Computed values

monoclinic Rb2GeSeTe (P2_1/m, no. 11) by PET-OMat-S (machine-learned potential) -> frequency of the lowest Γ-point optical mode (negative values denote imaginary frequencies) 25.43 1/cm
orthorhombic Ir4Ni (Immm, no. 71) by PBEsol -> frequency of the lowest Γ-point optical mode (negative values denote imaginary frequencies) 106.6 1/cm
tetragonal HfNi2Si2 (I4/mmm, no. 139) by PBEsol -> frequency of the lowest Γ-point optical mode (negative values denote imaginary frequencies) 139.9 1/cm
tetragonal MgY2ScAs (P4/mmm, no. 123) by LDA -> frequency of the lowest Γ-point optical mode (negative values denote imaginary frequencies) 67.59 1/cm
ZrCuSn (P63mc), +1% biaxial strain in the (0001) plane by PBEsol -> frequency of the lowest Γ-point optical mode (negative values denote imaginary frequencies) 91.11 1/cm
cubic Ni2AuGa (Fm-3m, no. 225) by PBEsol -> frequency of the lowest Γ-point optical mode (negative values denote imaginary frequencies) 150.4 1/cm
monoclinic KCu3O2 (P2, no. 3) by r2SCAN -> frequency of the lowest Γ-point optical mode (negative values denote imaginary frequencies) 44.90 1/cm
orthorhombic Ba2Cd2Au4ZnHg (C222, no. 21) by r2SCAN -> frequency of the lowest Γ-point optical mode (negative values denote imaginary frequencies) 21.85 1/cm
HfZrGe2 (R-3m) by PBEsol -> frequency of the lowest Γ-point optical mode (negative values denote imaginary frequencies) 139.9 1/cm, phonon-limited in-plane resistivity ρ_ab at room temperature 32.55 μΩ·cm, e-ph resistivity at room temperature (I ∥ c) 31.23 μΩ·cm, λ_ep 0.214, mean free path l_e of conduction electrons at room temperature 11.60 nm
Ruddlesden-Popper Ba2ZrO4 (I4/mmm, no. 139), P = 3 GPa by SOGGA -> frequency of the lowest Γ-point optical mode (negative values denote imaginary frequencies) 86.39 1/cm, mean electronic dielectric constant ε_∞ 4.635, isotropically averaged refractive index n(λ → ∞) 2.153, birefringence n_∥ − n_⊥ relative to the optic axis 0.043
rhombohedral InGa5Sb6 (R3, no. 146), under biaxial strain of +1% in the (0001) plane by PET-OMAD-S (machine-learned potential) -> frequency of the lowest Γ-point optical mode (negative values denote imaginary frequencies) 37.03 1/cm
orthorhombic AlAsO4 (aluminum arsenate) (Cmcm, no. 63) by SevenNet-l3i5 (machine-learned potential) -> frequency of the lowest Γ-point optical mode (negative values denote imaginary frequencies) 157.3 1/cm
triclinic H3BOF4 (P-1, no. 2), P = 6 GPa by rVV10 -> frequency of the lowest Γ-point optical mode (negative values denote imaginary frequencies) 105.9 1/cm
cubic ScMn5 (F-43m, no. 216) by PET-OMat-S (machine-learned potential) (remark: not the ground state) -> frequency of the lowest Γ-point optical mode (negative values denote imaginary frequencies) 141.1 1/cm
rhombohedral Sr3Bi2Se6 (R-3m, no. 166) by r2SCAN+rVV10 -> frequency of the lowest Γ-point optical mode (negative values denote imaginary frequencies) 23.11 1/cm
Ca2Al3 (Fdd2) by PBEsol -> frequency of the lowest Γ-point optical mode (negative values denote imaginary frequencies) 113.5 1/cm, λ_ep 0.327, mean free path l_e of conduction electrons at room temperature 5.563 nm
orthorhombic MnCo (Pmma, no. 51), P = 8 GPa by HSE12 -> frequency of the lowest Γ-point optical mode (negative values denote imaginary frequencies) 168.2 1/cm
LiPd2Cu9 (P-3m1) by PBEsol -> frequency of the lowest Γ-point optical mode (negative values denote imaginary frequencies) 89.44 1/cm
rhombohedral Ba2LaTaO6 (R-3, no. 148), (10-10)-plane biaxial strain: +2.4%, cell clamped out of plane by r2SCAN -> frequency of the lowest Γ-point optical mode (negative values denote imaginary frequencies) 31.40 1/cm
tetragonal RuO2 (ruthenium dioxide) (P4_2/mnm, no. 136) by HSE06 -> frequency of the lowest Γ-point optical mode (negative values denote imaginary frequencies) 205.2 1/cm
rhombohedral InAl4PSb4 (R3m, no. 160) by PBEsol -> frequency of the lowest Γ-point optical mode (negative values denote imaginary frequencies) 29.89 1/cm
tetragonal AgCu8 (I4/mmm, no. 139), (001)-plane biaxial strain: +2.4%, cell clamped out of plane by r2SCAN -> frequency of the lowest Γ-point optical mode (negative values denote imaginary frequencies) 57.76 1/cm
rhombohedral BaPdCdGa (R3m, no. 160), using the BaPdInGa cell parameters by PBEsol -> frequency of the lowest Γ-point optical mode (negative values denote imaginary frequencies) 60.61 1/cm
rhombohedral Y3Se2SF3 (R32, no. 155) by PBEsol -> frequency of the lowest Γ-point optical mode (negative values denote imaginary frequencies) 113.3 1/cm, mean electronic dielectric constant ε_∞ 6.500, isotropically averaged refractive index n(λ → ∞) 2.550